Simulation summary

KBaSb [P63/mmc], (11-20) surface, 8.9 Å film by WC (remark: doubtful: the gap is so narrow that the bands may be crossed or inverted) → computed bandgap 0.09 eV